DFT results

B2 KCl(110), 15.9 Å film
functional: LDA
ionization energy: 5.79 eV
lab value: KCl (Fm-3m): ionisation energy = 8.72 eV (photoelectric threshold)

KInTe$_{2}$(101) (No. 140), 11.3 Å film
functional: SCAN
ionization energy: 5.02 eV

CdHgSSe(11$\bar{2}$0) (No. 160), 6.4 Å film
functional: PBEsol
ionization energy: 5.57 eV

Ga13C2, (0001) film, about 12 Å thick, with Al for the outermost Ga
functional: revPBE
ionization energy: 3.28 eV

InTeI (No. 14), nanosheet, 2 layers
functional: r2SCAN+D4
ionization energy: 6.35 eV

GaP, thin (110)-oriented layer, about 8 Å thick
functional: LDA
ionization energy: 5.55 eV

Ta$_{2}$O$_{5}$(010) (No. 65), 19.7 Å film
functional: PBE
ionization energy: 5.61 eV

CdSbS$_{2}$Cl(001) (No. 62), 12.8 Å film
functional: HSE06
ionization energy: 5.98 eV

AlGaAs$_{2}$(010) (No. 8), 6.0 Å film
functional: r2SCAN
ionization energy: 5.62 eV

BaLa$_{2}$ZrO$_{6}$(001) (No. 14), 9.0 Å film
functional: PBEsol
ionization energy: 4.34 eV

AlBN$_{2}$(11$\bar{2}$0) (No. 160), 14.2 Å film
functional: HSE06
remark: doubtful: the cells may differ in a second way, such as a distortion that only some of them made, so their differences needn't come from the stated change
ionization energy: 5.61 eV

MnSb2F12, sheet
functional: r2SCAN
ionization energy: 8.51 eV

PtS$_{2}$ (No. 164), nanosheet, 3 layers
functional: LDA+SOC
ionization energy: 5.60 eV

PdCs2I6 (I4/mmm, No. 139), (1 0 0) face, 17.7 Å film
functional: PBEsol
ionization energy: 5.81 eV

orthorhombic PdS$_{2}$, nanosheet, 1 layer
functional: LDA
ionization energy: 5.83 eV

α-SnO, nanosheet, 3 layers
functional: PBEsol+D3(BJ)
ionization energy: 4.35 eV
lab value: SnO (P4/nmm): ionisation energy = 4.65 eV (film, p-type, measured in air, photoelectron spectroscopy in air)

In$_{2}$NP(11$\bar{2}$0) (No. 160), 3.8 Å film
functional: PBEsol
ionization energy: 5.43 eV

Si2GeN4 (P21/m), (010) surface, 6.0 Å film
functional: PBE
ionization energy: 6.17 eV

gamma-TeO$_{2}$(001) (No. 19), 13.2 Å film
functional: PBE
ionization energy: 6.92 eV

HfPt$_{2}$Se$_{5}$Te(010) (No. 8), 7.5 Å film
functional: PBEsol
ionization energy: 5.28 eV

θ-Al2O3 (C2/m), (100) surface, 22.9 Å film
functional: PBEsol
ionization energy: 6.83 eV

diamond (C), (110) surface plane, 5.0 Å film, hydrogen-capped
functional: PBEsol
ionization energy: 3.49 eV

MoSe2, sheet
functional: PBEsol
ionization energy: 5.36 eV

InAlO$_{3}$(10$\bar{1}$0) (No. 194), 11.3 Å film
functional: PBEsol
ionization energy: 5.63 eV

NaGaO$_{2}$, nanosheet
functional: HSEsol
remark: doubtful
ionization energy: 2.78 eV

GeSiN$_{2}$O(100) (No. 4), 4.8 Å film
functional: PBEsol
ionization energy: 6.94 eV

diamond-cubic Ge(001) (No. 227), 4.3 Å film, hydrogen-capped
functional: r2SCAN
ionization energy: 5.62 eV

ZnO, thin (10$\bar{1}$0)-oriented layer, about 11 Å thick, with Cd for the outermost Zn
functional: WC
ionization energy: 5.30 eV

CdGeN$_{2}$(11$\bar{2}$0) (No. 156), 8.2 Å film
functional: PBEsol
ionization energy: 5.06 eV

InGaAl2P4 (R3m), (11-20) surface, 9.8 Å film
functional: HSE06+D3(BJ)
ionization energy: 5.96 eV

Pt$_{3}$NiS$_{4}$(110) (No. 47), 14.9 Å film
functional: PBE
ionization energy: 5.37 eV

1T-SnSe$_{2}$, nanosheet, 2 layers
functional: PBEsol+D3(BJ)
ionization energy: 5.87 eV